We ran r²SCAN on La₃Mg₂Sn₄ (C2/m, no. 12) and found that its C11 is 75.0 GPa, its C12 is 50.9 GPa, its C13 is 21.8 GPa, its C22 is 105 GPa, its C23 is 30.8 GPa and its C33 is 115 GPa.
When Ti₂CuZn₆ (Cmmm, no. 65) is calculated with r²SCAN, the magnitude of the Cu quadrupole coupling constant is 3.92 MHz and the max. NQR freq. (Cu) is 2.05 MHz.